{"formula": "MgZnO2(Pmc21):Ta_Mg 6.25%, 1.3×10²¹ cm⁻³", "case": "ordered alloy, periodic array of neutral dopants, at the undoped r2SCAN lattice, site symmetry 1, no spin-orbit coupling", "xc": "r2SCAN", "remark": "not checked against measurements; another form is close in energy, and other methods may prefer it", "Fermi energy referenced to the CBM (RBA, dopant-free host, same electron density) [eV]": 1.096, "g(EF) of the undoped host in the rigid-band model at equal electron concentration [per eV per cm³]": 2.3e+21}
{"formula": "gaseous RuCp(CO)", "case": "name: carbonyl(cyclopentadienyl)ruthenium", "xc": "G0W0@ωB97X-D3(BJ)//ωB97X-D3(BJ)", "remark": "not checked against measurements", "binding energy of occupied level 13, counted from the highest, with levels of like energy grouped [eV]": 14.8, "binding energy of occupied level 14, counted from the highest, with levels of like energy grouped [eV]": 17.8, "binding energy of occupied level 15, counted from the highest, with levels of like energy grouped [eV]": 17.9, "binding energy of occupied level 16, counted from the highest, with levels of like energy grouped [eV]": 18.2, "binding energy of occupied level 17, counted from the highest, with levels of like energy grouped [eV]": 22.8, "binding energy of occupied level 18, counted from the highest, with levels of like energy grouped [eV]": 27.1}
{"formula": "zircon-type hafnium silicate", "case": "Er_Hf defect, in the growth that favours it most, with chemical potentials relative to the elements of -8.44 eV for Er and -9.45 eV for Hf", "xc": "r2SCAN with HSE06 band edges + a polaron self-interaction correction", "remark": "the guest's 4f shell is frozen; not checked against measurements", "energy of formation for net charge 0 with the electron chemical potential at the VBM [eV]": 2.10}
{"formula": "Al8SbAs7", "sg": "F-43m", "case": "Bi on Al's site, an ordered alloy, on the 16e site with 4 As neighbours at a mean 2.48 Å", "xc": "HSE06", "remark": "spin-orbit coupling matters here, and is left out", "E(+/0) - E_VBM [eV]": 0.72, "E_CBM - E(+/0) [eV]": 0.94}
{"formula": "gaseous FeS", "case": "name: iron monosulfide", "xc": "binary-encounter-Bethe (BEB) theory on Hartree-Fock orbitals with an ωB97M-V threshold", "remark": "not checked against measurements", "total cross section for ionization by electron impact at 70 eV [Å²]": 8.21, "total cross section for ionization by electron impact at 100 eV [Å²]": 7.68, "total cross section for ionization by electron impact at 200 eV [Å²]": 5.96, "total cross section for ionization by electron impact at 500 eV [Å²]": 3.56, "total cross section for ionization by electron impact at 1000 eV [Å²]": 2.20}
{"formula": "the reaction Pt(MeCp)(CH3)3* + O* → Pt(cyclo[C(CH2)CHCHCHCH])(CH3)3* + OH* on Pt(111)", "xc": "harmonic transition-state theory on RPBE//rev-vdW-DF2", "remark": "an adsorbate's ring lies on the surface, and has nearly left its metal", "log10 of the backward rate constant in site⁻¹ s⁻¹ at 300 °C and unit coverages": 6.0}
{"formula": "the reaction Si3H8* → SiH3SiHSiH3* + H* on Ru/Si-terminated CsCl-type RuSi(110) precovered with 12.3 O per nm²", "case": "0.97 nm² cell", "xc": "harmonic transition-state theory on RPBE//rev-vdW-DF2", "remark": "the layer has a lower arrangement that the search missed; the barrier may be too high, as the path starts above the reactants' lowest state; the surface itself rearranges; counts from the reactant's rearranged layer; the top may be too high, as its layer is in a higher form than the reactant's; the search may have missed a lower arrangement of the layer; may include a further rebuilding of the surface; a lower path, on which other bonds change too, may exist; any barrier to entering the layer is left out", "log10 of the reactive uptake coefficient at 300 °C, excluding site blocking by the layer": -17.7}
{"formula": "ordered Hf0.5Zr0.5O2", "sg": "Pc, no. 7", "case": "Sc_Hf-F_O complex, polar orthorhombic phase, Hf and Zr in alternate (001) planes, charge 0, on the O site with 2 Hf at 2.04 to 2.13 Å and 1 Zr at 2.17 Å", "xc": "r2SCAN", "q_Bader(Zr) for one atom 3.0 Å from the defect center [e]": 2.67, "q_Bader(Hf) for one atom 3.1 Å from the defect center [e]": 2.66, "mean Bader charge on 2 O atoms at 3.1 Å from the defect centre [e]": -1.31, "q_Bader(O) for one atom 3.2 Å from the defect center [e]": -1.33, "q_Bader(O) for one atom 3.4 Å from the defect center [e]": -1.34, "mean Bader charge on 2 O atoms at 3.5 Å from the defect centre [e]": -1.33}
{"formula": "fluorine-terminated bixbyite-type In2O3(111) with a F surface density of 3.4 nm⁻²", "case": "reaction In(OH)3* → In vacancy + In(OH)3(g) at a top In atom (originally bonded to 3 O and 3 F), 1.78 nm² cell", "xc": "HSE06-D3(BJ)//r2SCAN+rVV10", "remark": "not checked against measurements", "energy required for desorption of the etch product [eV]": 6.51}
{"formula": "bare Cu(110) substrate", "case": "ordered monolayer of the phosphonic acid C8H19O3P (R-PO(OH)2 → RPO3H* + ½ H2, R = octyl), 4.46 molecules per nm², 2 per cell", "xc": "BEEF-vdW on rev-vdW-DF2 geometries", "remark": "not checked against measurements", "Φ_bare [eV]": 4.65}
{"formula": "additional aluminum atom in the amorphous W2N matrix", "case": "relaxed from the largest voids, mean over sites", "xc": "RPBE on r2SCAN geometries", "remark": "the same calculation in r2SCAN missed its lab check; a learned potential made the glass; other atoms move most in some hops; the glass settled further at some sites; an estimate, as the glass settled further at some sites; single hops understate the barrier to diffusion", "solution energy at the transition state of the lowest-barrier hop (bulk Al reference) [eV]": 1.71}
{"formula": "zircon-type ZrSiO4", "case": "Mn_i defect", "xc": "HSE06", "remark": "a lower state may be missing; this method missed its lab check on levels", "PL FWHM (300 K, hole capture, initial charge +1) [eV]": 0.65}
{"formula": "clean Si(100)-p(2×2) with buckled dimers", "case": "surface Si atom (bonded to 3 Si, and to C of the adsorbate; 0.3 Å below the adsorbate-free surface's top heavy atom; one of 2 alike) beside intact adsorbed phenol, coverage 0.85 per nm²", "xc": "HSE06 ΔSCF on r2SCAN+rVV10 geometries", "Si 2p3/2 BE (vs. E_vac of the adsorbate-free surface, one-point calibration to experiment) [eV]": 104.30, "ΔEB(Si 2p3/2) relative to the substrate line [eV]": 0.01}
{"formula": "SiO2 on Si0.75Ge0.25(001) strained to Si", "case": "Si atom (bonded to 3 O at 1.62 to 1.64 Å and 1 Si at 2.46 Å; 1.4 Å from the defect's centre; 3.1 Å into the amorphous SiO2 from the interface) at an O vacancy (charge 0; 1.8 Å into the amorphous SiO2 from the interface) in a stack", "xc": "r2SCAN ΔSCF on HSE06 geometries", "remark": "atoms' shifts narrowly missed their lab check; one small model of the interface; the alloy is an ordered stand-in; the frozen core made Si's shifts 12% too large in test molecules; includes this model's interface dipole", "Si 2p core-level shift relative to the mean binding energy inside defect-free Si0.75Ge0.25 [eV]": 2.94}
{"formula": "gaseous SiCl(SH)", "case": "name: chloro(sulfanyl)silicon", "xc": "G0W0@ωB97X-D3(BJ)//ωB97X-D3(BJ)", "binding energy of occupied level 1, counted from the highest, with levels of like energy grouped [eV]": 9.6, "binding energy of occupied level 2, counted from the highest, with levels of like energy grouped [eV]": 10.7, "binding energy of occupied level 3, counted from the highest, with levels of like energy grouped [eV]": 12.2, "binding energy of occupied level 4, counted from the highest, with levels of like energy grouped [eV]": 12.6, "binding energy of occupied level 5, counted from the highest, with levels of like energy grouped [eV]": 13.0, "binding energy of occupied level 6, counted from the highest, with levels of like energy grouped [eV]": 14.4}
{"formula": "diamond-cubic Ge", "sg": "Fd-3m", "case": "As on Ge's site next to Sn on Ge's site, at the measured lattice, charge +1, atom: As with 3 Ge at 2.48 Å and 1 Sn at 2.63 Å, part of the defect", "xc": "HSE06 ΔSCF on r2SCAN geometries", "remark": "such values missed their lab check; one k-point can split like atoms by about 0.3 eV", "ΔEB(As 3d) relative to As_Ge (q = +1) [eV]": -0.11}